Calculated properties

[SevenNet-l3i5 (machine-learned potential)] ThOsSi3(100) surface in I4mm, d_slab = 6.3 Å: surface energy σ = 1.26 J/m2
[PET-OMat-S (machine-learned potential)] SrBi2O6(10-11) surface in P63/mcm, d_slab = 8.8 Å: surface energy σ = 0.95 J/m2
[DFT (PBEsol)] BiIn3Se6(010) surface in P21/m, d_slab = 6.2 Å: surface energy σ = 0.53 J/m2
[DFT (PBEsol)] Hf3TiAs4(11-20) surface in P3m1, d_slab = 9.3 Å: surface energy σ = 1.67 J/m2